Simulation summary

When a neutral vacant vanadium site (next to 8 V) in intermetallic V$_7$Ru (space group Im$\bar{3}$m) (in the ruthenium-rich limit, using a cell of 32 atoms) is calculated with DFT-r2SCAN, the defect formation enthalpy ΔH$_f$ is 2.41 eV.

We ran DFT-r2SCAN on ordered LiHf$_{1.5}$Zr$_{0.5}$N$_3$ (space group Cm) and found that its theoretical band gap E$_g$ is 2.26 eV.

We ran DFT-HSE06 on a neutral vacant gallium site (12-fold site) in intermetallic Co$_5$Ga$_6$ (space group C2/m) (33-site supercell) and found that its density of electronic states g(E) within roughly 0.4 eV on either side of the Fermi level is 0.286 states/eV per atom.

When a germanium-for-tin substitution in intermetallic AuAgSn$_4$ (space group C2/m) (sublattice concentration 1/16) is calculated with DFT-PBEsol, the substitution energy is 0.40 eV.

We ran DFT-PBEsol on a germanium-for-bismuth substitution in a sheet of SrBiSe$_2$F (sublattice concentration 1/4) (remark: doubtful) and found that its work function Φ is 5.35 eV.

We ran DFT-r2SCAN on a copper-for-palladium substitution in scandium palladium germanide Sc$_2$Pd$_2$Ge (space group C2/c) (sublattice concentration 1/12) and found that its density of electronic states g(E) within roughly 0.4 eV on either side of the Fermi level is 0.497 states/eV per atom.

When the (001) face of intermetallic Pt$_4$In (space group Imma) (film thickness 13.9 Å) is calculated with DFT-HSE06, the work function Φ is 4.56 eV.

When neutral titanium on the scandium site in intermetallic ScTiPd$_2$ (space group P4/mmm) (32-atom supercell, referenced to the pure elements) is calculated with DFT-HSE06 (remark: doubtful: it includes the strain energy of another functional's geometry), the defect formation enthalpy ΔH$_f$ is 1.12 eV.